Compound	System	Theory	Remark	Result
O/Ag(111) with 13.9 O atoms nm⁻² adsorbed on the originally clean surface	surface unit cell of 0.86 nm²	r2SCAN+rVV10	a rebuilt layer, which a real surface needn't reach	no. of broken back bonds (whole cell) 44
monolayer MoS2, with one top S in 16 missing	etch step COF2(g) → COF (near the surface, with no covalent bond to it) + F (on 3 Mo) (COF2 breaking its C-F bond), 1.40 nm² cell	HSE06-D3(BJ)//r2SCAN+rVV10	not checked against measurements	adsorption energy E$_{ads}$ before reaction (negative = exothermic) -0.27 eV; reaction energy from separated reactants to product 1.30 eV
amorphous 3:1:1 indium-gallium-zinc oxide	O atom (bonded to 2 In, 1 Ga and 1 Zn; 3.82 Å from the defect) at interstitial H (charge -1; as H on metal; nearest metals In at 1.8 Å, In at 2.3 Å, In at 2.7 Å, In at 3.0 Å and Ga at 3.2 Å)	r²SCAN	such values missed their lab check; a learned potential made the glass; usually not the lowest form at this charge	¹⁷O QCC (C_Q) 3.05 MHz; quadrupolar asymmetry parameter η$_Q$ 0.82
substitutional Ni at a Si site of the coincidence interface joining Si-terminated NiSi$_2$(111) to N-terminated TiN(111)	0.88 nm² per antisite atom, 7:12 surface unit cells, rotation angle 10.9°, misfit strains of -2.8% and -2.8% taken up by TiN	PBEsol	not checked against measurements; an idealized interface, with no sites tried inside the TiN	min E$_{seg}$ vs. substitutional solute in bulk NiSi$_2$ (E$_{seg}$ < 0: segregation favored) 0.56 eV